Computed values

Bi3SbTe6 (P2_1/m, #11)
functional: r²SCAN+rVV10
volume per atom: 36 Å³/atom

lead-tin yellow type I (Pbam, #55)
functional: r2SCAN
volume per atom: 18 Å³/atom